{"formula": "C7Hf5Ta2", "sg": "C2/m", "case": "point defect B_C (site 4 of 4), 1/21 substitution", "xc": "PBEsol", "substitution energy [eV]": 1.05}
{"formula": "Mg2Pd9Ti", "sg": "P4/mmm", "case": "point defect W_Ti, 1/4 substitution", "xc": "r²SCAN+SOC", "density of states within about 0.4 eV of the Fermi level [states/eV per atom]": 0.753}
{"formula": "C2GeSi2Sn", "sg": "P6_3mc", "case": "neutral point defect Vac_Ge, relative to the pure elements, supercell of 36 atoms", "xc": "PBEsol", "defect formation energy [eV]": 0.00}
{"formula": "I6Li2Se", "sg": "R-3", "case": "sheet, 2 monolayers", "xc": "r²SCAN+D3(BJ)", "cleavage energy [J/m2]": 0.22}
{"formula": "half-Heusler NiSbSc", "case": "(110) surface, 10.7 Å thick layer", "xc": "r²SCAN", "mean distance to the nearest neighbour [Å]": 2.552, "distance between the film's outermost nuclei [Å]": 8.873, "shortest distance between two atoms [Å]": 2.423}
{"formula": "B2 RuV", "sg": "Pm-3m", "xc": "PBEsol", "density of states within about 0.4 eV of the Fermi level [states/eV per atom]": 1.606}
{"formula": "In8NO15Sr4", "sg": "Pm", "xc": "r²SCAN", "lattice constant a [Å]": 6.691, "lattice constant b [Å]": 6.721, "lattice constant c [Å]": 9.504}
{"formula": "HMnCl3", "sg": "P-1", "case": "sheet, 1 layer", "xc": "HISS", "remark": "not the ground state", "net moment [μB/atom]": 1.00}
{"formula": "TiAl2", "sg": "Cmmm", "case": "Li substituting for Al (site 1 of 3), 1 in 24", "xc": "PBEsol", "density of states within about 0.4 eV of the Fermi level [states/eV per atom]": 0.522}
{"formula": "Al2In3N2P3", "sg": "R3m", "case": "(11-20) surface, 5.7 Å thick layer", "xc": "HSE12", "ionization energy [eV]": 5.89}
{"formula": "BaP4Pd2", "sg": "I4/mmm", "case": "(100) surface, 10.2 Å thick layer", "xc": "rVV10", "calculated band gap [eV]": 0.00}
{"formula": "Mn2O6Pb", "sg": "P-31m", "xc": "r²SCAN", "remark": "not the ground state", "net moment [μB/atom]": 0.67}